Simulation summary

We ran SevenNet-0 (machine-learned potential) on tetragonal intermetallic Zr$_{5}$NiPt$_{2}$ (space group P-4m2, no. 115) and found that its highest zone-centre vibration of the computed cell is 219.0 cm⁻¹.

We ran rVV10 on trigonal NbCoTe$_{2}$ (niobium cobalt telluride) (space group P3m1, no. 156) and found that its theoretical band gap is 0.48 eV.

We ran PBEsol on orthorhombic intermetallic SrAg$_{2}$InGa (space group Imm2, no. 44) and found that its lowest optical phonon at the zone centre (negative if imaginary) is 55.86 cm⁻¹.

We ran LDA on an Ag-on-Ti substitution (Ag$_{\mathrm{Ti}}$) (8-fold site) in hexagonal pentatitanium trisilicide (space group P6$_{3}$/mcm, no. 193) (site fraction 1/30) and found that its density of states within about 0.4 eV of the Fermi level is 0.760 states/eV per atom.

We ran MGGAC on a Ba-on-Ca substitution (Ba$_{\mathrm{Ca}}$) in orthorhombic CaTi$_{2}$O$_{4}$ (calcium titanium oxide) (space group Cmcm, no. 63) (16.7% Ba substitution) and found that its density of states within about 0.4 eV of the Fermi level is 0.390 states/eV per atom.

When the (110) surface of Zn2OS (space group I-42d) (5.2 Å film) is calculated with HSE06, the surface energy is 0.60 J/m².

We ran PBEsol on a neutral Zr self-interstitial (Zr$_{\mathrm{i}}$) in triclinic Sc$_{4}$ZrO (scandium zirconium oxide) (space group P-1, no. 2) (36-atom host supercell, chemical potentials taken from the elemental phases) and found that its formation energy is 2.31 eV.

We ran PET-OMat-S (machine-learned potential) on Ti2MoSb (space group P4/mmm) and found that its shear modulus (Hill average) is 50.12 GPa, its Young's modulus (Hill average) is 134.3 GPa, its elastic constant C11 is 203.3 GPa, its elastic constant C12 is 106.3 GPa, its elastic constant C13 is 98.93 GPa and its elastic constant C33 is 247.0 GPa.